Within HSE06, of the electrons alone, at long wavelengths, ordered Mg0.2Zn0.8Se in #156 is found to have a double refraction of 0.003 and an optical refractive index of 2.366.

Within r2SCAN, the (001) facet of Rb2Sn3O7 (rubidium tin oxide) in #62 is found to have a specific surface energy of 0.67 J m-2.

the parkerite-type Bi2Ni3Se2 (001) surface (no spin) was studied in r2SCAN+rVV10, where its specific surface energy equals 0.41 J m-2.

Within r2SCAN, SrCa2O3 in P-3m1 is found to have a lattice thermal conductivity along the a axis at 300 K from the Boltzmann transport equation with r2SCAN of 9.52 W m-1 K-1, a phonon thermal conductivity along b at 300 K from r²SCAN Boltzmann transport calculations of 9.52 W m-1 K-1, a lattice contribution to the c-axis thermal conductivity at 300 K from Boltzmann transport theory at the r2SCAN level of 8.25 W m-1 K-1, a MFP below which phonons contribute 50% of κ_lat at 300 K (r²SCAN, BTE) of 32.1 nm, an average LTC at 300 K excluding isotope scattering, from r2SCAN Boltzmann transport calculations of 9.18 W m-1 K-1 and a four-phonon contribution to the total scattering rate of heat-carrying phonons at 300 K (BTE, r2SCAN) of 6.4 %.

Within r2SCAN, the ThCr2Si2-type Co2ScSi2 (105) surface (no spin) is found to have a specific surface energy of 2.08 J m-2.

Nb8Fe in Fmmm was studied in r2SCAN+rVV10, where its maximum local magnetic moment equals 2.11 μ_B, its J_s equals 0.00 T, its abs((N_↑ − N_↓)/(N_↑ + N_↓)) at E_F equals 0.00 % and its energy of the lowest non-ferromagnetic order relative to the ferromagnetic state equals -19 meV per magnetic atom.

Within r2SCAN, CaNb4O6 (calcium niobium oxide) in #123 is found to have a modulus of rigidity of 99 GPa and a modulus of elasticity in tension of 255 GPa.

Within anisotropic Eliashberg theory in r2SCAN, Ca3Cu4Si4 in Immm is found to have a superconducting transition temperature from anisotropic Eliashberg theory with the r2SCAN functional of 0.5 K.

Ca2Cu3SbO6 in R-3c was studied in r2SCAN, where its mass per unit volume equals 4.76 g/cc, its signed distance to the hull of all other phases (positive above) equals 0 meV/atom and its energy of cohesion equals 4.77 eV/atom.

Within r2SCAN+rVV10, KTiNbO5 (potassium titanium niobium oxide) in #62 is found to have a mass per unit volume of 3.90 g/cc, a signed distance to the hull of all other phases (positive above) of 20 meV/atom and an energy of cohesion of 6.37 eV/atom.

Within ensemble Monte Carlo (on r2SCAN's valleys corrected by HSE06), HgCd3Te4 in I-42m is found to have a relative decrease in electron velocity between the peak-velocity field and twice that field of 30 %, a maximum of the electron velocity–field curve of 1.46 10⁷ cm/s, an electron ⟨v⟩ over the first 50 nm travelled at F = 100 kV/cm of 4.70 10⁷ cm/s and an electron drift velocity at 100 kV/cm of 0.46 10⁷ cm/s.

Within r2SCAN+rVV10, the Cr-Pt compound CrPt5 in #65 is found to have a principal plasma energy ratio ħω_p,mid/ħω_p,max of 0.98, a total solar absorptance of a smooth, flat surface of 26 %, a visible light transmission (VLT) at 10 nm film thickness of 16 %, a localized surface plasmon resonance quality factor −ε_1/ε_2 at 633 nm of 0.64, a 633 nm reflectivity of 72 % and an absolute reflectance anisotropy between polarizations at 633 nm of 2 points.

Within r2SCAN, the Hf3O8Si (100) surface in #121 is found to have a specific surface energy of 1.53 J m-2.

Cu4TiS4 (copper titanium sulfide) in #121 was studied in r2SCAN, where its atomic volume equals 17.2 A^3/atom.

Within AMSET without the carriers' screening of phonons (r2SCAN's bands fitted to HSE06's, with spin-orbit coupling), stannite CdCu2SiTe4 is found to have a Fröhlich scattering fraction for holes in the impurity-free crystal at 600 K of 91 %, a p-type power factor anisotropy at 600 K (AMSET, best-axis peak over worst-axis value at the same doping) of 1.1, an AMSET best-axis power factor S²σ at optimal hole doping at 600 K of 25.0 μW/(cm K²), an AMSET electrical conductivity at 600 K for a hole concentration of 10¹⁹ cm⁻³ of 96 S/cm and a hole drift mobility μ computed using AMSET at a carrier density of 10¹⁹ cm⁻³ and 600 K of 60 cm²/Vs.

Within r2SCAN+rVV10, from the Fermi surface, hexagonal nickel monotelluride is found to have an average Drude plasma frequency of 5.69 eV.

Within HSE06, K2Pb2Ti2O7 (potassium lead titanium oxide) in #147 is found to have a calculated band-gap energy of 4.09 eV.

V2RuGe (vanadium ruthenium germanide) in #40 was studied in r2SCAN, where its maximum local magnetic moment equals 0.47 μ_B, its J_s equals 0.00 T, its abs((N_↑ − N_↓)/(N_↑ + N_↓)) at E_F equals 0.00 % and its energy of the lowest non-ferromagnetic order relative to the ferromagnetic state equals -5 meV per magnetic atom.

Within r2SCAN, Sc3Co2Ge3 in Cmcm is found to have a modulus of rigidity of 73 GPa and a modulus of elasticity in tension of 181 GPa.

Within r2SCAN+rVV10, the Ta-Co compound Ta6Co7 in #166 is found to have a spin polarization of the current (negative for minority spin) of 0.00 %, a root-mean-square Fermi speed ⟨v_F²⟩^(1/2) of 1.26 10⁵ m/s, a ħω_p (minimum over directions) of 1.28 eV, an electron mean free path–resistivity product λρ_0 of 26.4 10⁻¹⁶ Ω m², a product of bulk resistivity and mean free path along the most favourable axis of 22.8 10⁻¹⁶ Ω m² and a ρ × λ (worst-case axis) of 38.4 10⁻¹⁶ Ω m².

Experiment gives Rb2O2 (Immm) a density of 3.8 g/cm³. Within r2SCAN+rVV10, Rb2O2 (dirubidium peroxide) in #71 is found to have a mass per unit volume of 3.90 g/cc, a signed distance to the hull of all other phases (positive above) of -95 meV/atom and an energy of cohesion of 3.00 eV/atom.

Within DD-RSH-CAM with spin-orbit coupling, cubic cadmium difluoride is found to have a calculated DD-RSH-CAM minimum direct gap minus fundamental gap of 0.66 eV.

Ag3FeV2O8 in C2/c was studied in HSE06, where its formation energy from the elements equals -1.58 eV/atom.

the Tb-Co-Tl compound Tb2Co2Tl in #65 was studied in r2SCAN, where its formation energy from the elements equals -0.30 eV/atom.

Li2NiO3 (lithium nickel oxide) in #12 (temperature: 600, carriers: holes, doping: 19) was studied in r2SCAN+U, where its p-type power factor anisotropy at 600 K (AMSET, best-axis peak over worst-axis value at the same doping) equals 2.2, its peak p-type ZT at 600 K with an assumed lattice thermal conductivity equals 0.19, its deformation potential constant for holes equals 1.0 eV, its ε_inf specified in the AMSET settings equals 6.6 and its low-frequency dielectric constant used as input to AMSET equals 15.8.

Within r2SCAN, Ba3Bi4O12 (barium bismuth oxide) in #229 is found to have a modulus of rigidity of 74 GPa and a modulus of elasticity in tension of 185 GPa.

Within r2SCAN+rVV10, ScRhP (scandium rhodium phosphide) in #62 is found to have a mass per unit volume of 6.61 g/cc, a signed distance to the hull of all other phases (positive above) of -75 meV/atom, an energy of cohesion of 5.94 eV/atom and a Fermi-level density of states of 0.63 per eV per atom.

Within r2SCAN, ZnBeO2 in Pna21 is found to have a bulk modulus of 181 GPa.

Within r2SCAN, the (101) facet of WMoB (tungsten molybdenum boride) in #69 is found to have a specific surface energy of 3.41 J m-2.

The (102) facet of CsZn4As3 (cesium zinc arsenide) in #123 was studied in r2SCAN+rVV10, where its specific surface energy equals 0.46 J m-2.

MnNiO7P2 in #5 was studied in r2SCAN+U, where its bulk modulus equals 137 GPa.

Ca2MgWO6 (calcium magnesium tungstate) in #14 was studied in r2SCAN with the gap of HSE06, with independent particles, where its n_max at 633 nm equals 2.09.